First-principles data

formula  case  theory  remark  result
conversion of Si(OH)2(NH2)(NHSiH3) and H2O2 to SiH3(NH2) and Si(OH)2(NH2)(OOH) in an aqueous medium  pure water as a continuum only, non-dissociated solutes at 1 mol/L  ωB97M-V/SMD//B3LYP-D4  checked against only a few measurements  Gibbs energy of reaction at 25 °C -18.3 kJ/mol; electronic energy of reaction -13.6 kJ/mol
the aqueous reaction H2O2 + H12OSi6 (SMILES O[SiH]1[SiH2][SiH2][SiH2][SiH2][SiH2]1) → H2O + H12O2Si6 (SMILES O[SiH]1O[SiH2][SiH2][SiH2][SiH2][SiH2]1)  undissociated molecules at 1 mol/L in pure water, no explicit solvent  LC-ωPBE-D3(BJ)/SMD//B3LYP-D4  checked against only a few measurements  Gibbs energy of reaction at 25 °C -503.4 kJ/mol
conversion of HCl and Zn(OH)(SH)(H2O)2 to H2S and ZnCl(OH)(H2O)2 in an aqueous medium  pure water as a continuum only, non-dissociated solutes at 1 mol/L  DLPNO-CCSD(T)/CBS//B3LYP-D4 plus ωB97M-V/SMD solvation  checked against only a few measurements  Gibbs energy of reaction at 25 °C -55.3 kJ/mol
the aqueous reaction H2O2 + Al(OH)2(NH2)(H2O) → Al(OH)2(ONH2)(H2O) + H2O  undissociated molecules at 1 mol/L in pure water, no explicit solvent  r²SCAN-D4/SMD//B3LYP-D4  checked against only a few measurements  Gibbs energy of reaction at 25 °C -90.1 kJ/mol
the aqueous reaction HF + SiF3(SiH2OH) → SiF4 + SiH3(OH)  undissociated molecules at 1 mol/L in pure water, no explicit solvent  DLPNO-CCSD(T)/CBS//B3LYP-D4 plus ωB97M-V/SMD solvation  checked against only a few measurements; the continuum hydrates HF too weakly  Gibbs energy of reaction at 25 °C -144.5 kJ/mol
the aqueous reaction HF + AlCl2(SbH2)(H2O) → AlFCl2(H2O) + SbH3  undissociated molecules at 1 mol/L in pure water, no explicit solvent  ωB97M-V/C-PCM//B3LYP-D4  checked against only a few measurements  Gibbs energy of reaction at 25 °C -132.8 kJ/mol
H2O2 + In(OH)2(NHInF(OH)(H2O))(H2O) → InF(OH)(OOH)(H2O) + In(OH)2(NH2)(H2O) in aqueous solution  pure water as a continuum only, non-dissociated solutes at 1 mol/L  DLPNO-CCSD(T)/CBS//B3LYP-D4 plus ωB97M-V/SMD solvation  checked against only a few measurements  Gibbs energy of reaction at 25 °C 20.5 kJ/mol
reaction HF + Sn(OH)(CH3)2(OSn(OH)2(CH3)) → SnF(OH)(CH3)2 + Sn(OH)3(CH3) in aqueous solution  pure water as a continuum only, non-dissociated solutes at 1 mol/L  ωB97M-V/C-PCM//B3LYP-D4  checked against only a few measurements  Gibbs energy of reaction at 25 °C -45.0 kJ/mol